How well do first-principles methods describe cubic perovskite CsFeF3?

### Lattice constant a
| source | value | notes |
|---|---|---|
| experiment | 4.283 Å | cubic perovskite, metastable high-pressure phase |
| DFT-r2SCAN | 4.246 Å | calculated |